DFT results

formula & space group & system & functional & result \\
\hline
NiSi$_{2}$ & Fm$\bar{3}$m & added Os atom, occupying a Ni site after displacing its Ni atom & DFT (r2SCAN) & net Bader charge of osmium -1.88 e; local magnetic moment on Os 0 Bohr magnetons; trace of the relaxation volume tensor 11.0 Å3; minimum Os-Si distance 2.42 Å; minimum Os-Ni distance 2.78 Å \\
IrSi & Pnma & Os replacing Ir & DFT (r2SCAN) & net Bader charge of osmium -0.97 e; local magnetic moment on Os 0 Bohr magnetons; trace of the relaxation volume tensor -0.3 Å3; minimum Os-Si distance 2.44 Å; minimum Os-Ir distance 2.85 Å \\
Si$_{2}$Zr & Cmcm & Os diffusing by the vacancy mechanism, replacing Zr, paired with a vacancy on the Zr sublattice, axis lengths c < a < b & DFT (r2SCAN) & net atomic charge of Os from Bader analysis, lowest-energy state -2.51 e; magnetic moment of Os in the lowest-energy state 0 Bohr magnetons; defect relaxation volume in the ground state 2.0 Å3; minimum Os-Si distance in the ground state 2.30 Å; minimum Os-Zr distance in the ground state 2.91 Å \\
CTi & Fm$\bar{3}$m & Os diffusing by the vacancy mechanism, C-site substitutional–vacancy pair, vacancy also on the C site & DFT (r2SCAN) & Bader charge on Os at the saddle point -0.37 e; m_Os at the TS 0 Bohr magnetons; relaxation volume at the saddle point 19.4 Å3; minimum Os-C distance at the transition state 1.98 Å; minimum Os-Ti distance at the transition state 2.21 Å \\
AlN$_{2}$Ti & I4$_{1}$/amd & Os replacing Al, atomically ordered alloy & DFT (r2SCAN) & net Bader charge of osmium 1.04 e; local magnetic moment on Os 0 Bohr magnetons; trace of the relaxation volume tensor 3.1 Å3; minimum Os-N distance 2.11 Å \\